First-principles data

## YScInN3 (Imm2)
LDA (VWN) results
remark: doubtful
directional harmonic mean hole mass ⟨1/m_h*⟩⁻¹: 0.616 m0